Simulation summary

harmonic transition-state theory on RPBE//rev-vdW-DF2 gives decomposition of adsorbed CCHCH2CHCCHCO to adsorbed CHCCHCH2CHC and adsorbed CO on the Pt(111) surface a log10(kf/s⁻¹) at 200 °C of 2.8, a log10(kf/s⁻¹) at 300 °C of 4.7, a log10(kf/s⁻¹) at 400 °C of 6.1 and a log10 of the reverse rate constant in s⁻¹ at 300 °C, per site at unit coverages of 1.1.